defect complex of an oxygen vacancy and an added nitrogen atom near the a-SiO₂/a-InGaZnO₄ heterointerface (3.3 angstroms inside the InGaZnO₄ (amorphous) from interface 1) was studied in HISS (remark: one site in one model; includes a wider rearrangement of the stack; its depth differs with its charge; not checked against measurements), where its binding energy (positive if bound) relative to a free N atom (charge +1 before and after) equals 3.46 eV.
Within HISS, defect complex of an oxygen vacancy and an added nitrogen atom near the a-HfO₂/a-InGaZn₄O₇ heterointerface (1.8 angstroms inside the InGaZn₄O₇ (amorphous) from interface 1) (remark: one site in one model; not checked against measurements) is found to have a binding energy (positive if bound) relative to a free N atom (charge 0 before and after) of 3.79 eV.
an O vacancy with added N near the interface of amorphous Al2O3 on amorphous InGaZnO4 (1.2 Å into the amorphous Al2O3 from interface 1) was studied in DFT-HSE06 (remark: one site in one model; includes a wider rearrangement of the stack; a lower structure may be missing; not checked against measurements), where its binding energy (positive if bound) relative to a free N atom (charge +2 before and after) equals 1.85 eV, its binding energy (positive if bound) relative to a free N atom (Fermi level at mid-gap of amorphous InGaZnO4) equals 1.86 eV and its binding energy (positive if bound) relative to a free N atom (Fermi level at the CBM of amorphous InGaZnO4) equals 3.79 eV.
defect complex of an oxygen vacancy and an added nitrogen atom near the a-Al₂O₃/a-InGa₃Zn₂O₈ heterointerface (1.1 angstroms inside the InGa₃Zn₂O₈ (amorphous) from interface 1) was studied in DFT-r2SCAN (remark: one site in one model; a lower structure may be missing; not checked against measurements), where its binding energy (positive if bound) relative to a free N atom (Fermi level at the CBM of amorphous InGa3Zn2O8) equals 3.96 eV.
defect complex of an oxygen vacancy and an added nitrogen atom near the a-Al₂O₃/a-InGaZn₄O₇ heterointerface (5.2 angstroms inside the Al₂O₃ (amorphous) from interface 1) was studied in HISS (remark: one site in one model; a nearby site is lower; a lower state of another sort isn't counted; includes a wider rearrangement of the stack; a lower structure may be missing; not checked against measurements), where its binding energy (positive if bound) relative to a free N atom (Fermi level at the VBM of amorphous InGaZn4O7) equals -0.16 eV, its binding energy (positive if bound) relative to a free N atom (Fermi level at mid-gap of amorphous InGaZn4O7) equals 1.53 eV and its binding energy (positive if bound) relative to a free N atom (Fermi level at the CBM of amorphous InGaZn4O7) equals 4.75 eV.